DFT results

- B-Nb2O5 in No. 15, copper interstitial: r2SCAN (remark: the spin is unsure; a lower state may be missing) Cu local moment for q = +3 (PAW sphere) 0.94 μ_B, Cu local moment for q = +2 (PAW sphere) 0.64 μ_B